At the r2SCAN+rVV10 level, BaSrFe2O5 (barium strontium iron oxide) [I222, orthorhombic] shows a net spin moment of 0.00 Bohr magnetons per atom.
At the PBEsol level, Li13Sb3Te2 [I4/mmm] shows a net spin moment of 0.00 Bohr magnetons per atom.
According to r2SCAN+U, MnCrF7 (manganese chromium fluoride) [Imma, orthorhombic] has a net spin moment of 0.00 Bohr magnetons per atom.
According to HSEsol, Cs3BiSe3 (cesium bismuth selenide) [P213, cubic] has a net spin moment of 0.00 Bohr magnetons per atom.
At the r²SCAN level, Mn2BeGa [Fm-3m] shows a net spin moment of 1.69 Bohr magnetons per atom.
According to PBE0, SrThF6 (strontium thorium fluoride) [P-6m2, hexagonal] has a net spin moment of 0.00 Bohr magnetons per atom.
According to r2SCAN+U, Ba2CoFeO6 (barium cobalt iron oxide) [Cc, monoclinic] has a net spin moment of 0.00 Bohr magnetons per atom.
At the PBE level, rock-salt sodium bromide shows a net spin moment of 0.00 Bohr magnetons per atom.